First-principles data

When the band of the Si-O stretch of O bonded to Hf and Si (mixed with the Hf-O stretch of O bonded to Hf and Si; one mode per cell) at the reacting site before the step O-HfCl3* + H → O-HfCl2* + HCl (earlier: HfCl4 binds at O-H and loses Cl as HCl) on α-cristobalite SiO2(101) with 4.9 single silanols per nm² (1.6 nm² cell) is calculated with PBEsol (remark: not checked against measurements; rough, from few k-points), the infrared intensity per cell, sum of the two in-plane polarizations is 300 km/mol.